Computed values

[HSE06+D3] rhombohedral F (fluorine) [R3̄m, No. 166] (remark: doubtful: the pseudopotential, basis or grid may have caused an error): density = 1.997 g/cm³ [observed: F2 (solid): density 1.9 g/cm³]
[MACE-MPA-0 (machine-learned potential)] trigonal GaInN₃Sc [P3m1, No. 156] (remark: without LO-TO splitting): highest zone-center phonon frequency = 563 cm⁻¹
[HISS] Ru2ZnP [P4/mmm]: density of states within about 0.2 eV of the Fermi level = 0.226 states/eV per atom, mean Fermi velocity = 8.124 10⁵ m/s
[BEEF-vdW] hexagonal NbS₂Se₂Sn [P6̄m2, No. 187]: lowest optical phonon at the zone centre (negative if imaginary) = -30.16 cm⁻¹